Calculated properties

Within DFT-PBEsol, CoCu2Pt (P4mm) is found to have a density of states within about 0.2 eV of the Fermi level of 0.671 states/eV per atom, a mean Fermi velocity of 3.596 10⁵ m/s, a spin polarisation near the Fermi level of -41.41 %, a largest spin moment on one atom of 1.642 μB, a Drude plasma energy (mean over directions) of 5.524 eV and a Drude plasma energy (in the basal plane) of 5.664 eV.
CoCu (Pm-3m) (under an applied pressure of 10 GPa) was studied in DFT-PBEsol, where its density of states within about 0.2 eV of the Fermi level equals 0.785 states/eV per atom, its mean Fermi velocity equals 3.467 10⁵ m/s, its spin polarisation near the Fermi level equals -71.45 %, its largest spin moment on one atom equals 1.368 μB and its enthalpy relative to the Cmmm structure equals 68.97 meV/atom.